DFT results

ScHOSe (space group P21/m) by r2SCAN+D3(BJ) => average ε∞ 6.324, direction-averaged n(0) 2.515
Ba3SrGe2S8 (space group Pm) by r2SCAN+D3(BJ)-ATM => average ε∞ 4.556, direction-averaged n(0) 2.135
RbBiSeTe (space group R3m) by PBEsol (remark: doubtful) => average ε∞ 10.54, direction-averaged n(0) 3.247
ScPS2Se2 (space group C2) by r²SCAN (remark: doubtful) => average ε∞ 6.420, direction-averaged n(0) 2.534
Ba3LaY3O9 (space group R3) by PBEsol => average ε∞ 4.290, direction-averaged n(0) 2.071, extraordinary minus ordinary refractive index 0.015
Ca2HgF6 (space group Immm) by r²SCAN => average ε∞ 2.522, direction-averaged n(0) 1.588
CsRbLi2Br2Cl2 (space group Amm2) by PBEsol => average ε∞ 2.713, direction-averaged n(0) 1.647
BeCa2O3 (space group Imm2) by LDA => average ε∞ 4.040, direction-averaged n(0) 2.010